Computed values

| Formula | System | Functional | Remark | Result |
|---|---|---|---|---|
| O vacancy near the interface of Hf0.5Zr0.5O2/SiO2 on the Si(001) substrate | 2.1 Å into the amorphous SiO2 from interface 2, the first interface of SiO2 with Hf0.5Zr0.5O2, at a site bonded to 2 Si | HISS | one site in one model; a metastable level in HSE06; includes a wider rearrangement of the stack; not converged with the cell's size; the same calculation in HSE06 missed its lab check | ε(+2/+1) − E_VBM, Si 0.50 eV |
| interstitial H near the interface of ZrO2/SiO2 on Si(001) | 2.4 Å into the amorphous ZrO2 from interface 2, the first interface of SiO2 with ZrO2, bonded to 1 O at charge +1, bonded to 2 Zr at charge -1 | HSE06 | one site in one model; one charge is only metastable; the H stays a proton, with its electrons on the stack's own atoms; not converged with the cell's size; this method missed its lab check | ε(+1/0) − E_VBM, Si 1.26 eV; distance of the (+1/0) trap level below EC of Si -0.14 eV; Et − Ev (+1/0), a-SiO2 4.73 eV; CTL (+1/0) depth below the a-SiO2 CBM 2.74 eV; Et − Ev (+1/0), a-ZrO2 4.40 eV; CTL (+1/0) depth below the a-ZrO2 CBM 0.67 eV |
| O vacancy with added 2 H near the interface of SiO2 on Si(001) (model 3) | 1.8 Å into the a-SiO2 from interface 1 | HSE06 | one site in one model; a metastable level; the passivant doesn't stay bonded at the defect; this method missed its lab check | ε(+2/+1) − E_VBM, Si 0.61 eV |
| Si vacancy near the Si4O5N2/Si(001) interface | 5.1 Å deep on the Si side of interface 1, 4 Si bonds at the site | r2SCAN | one site in one model; one charge is only metastable; a nearby site is lower; a lower state of another sort isn't counted; the same calculation in HSE06 missed its lab check | ε(0/-1) − E_VBM, Si 0.87 eV |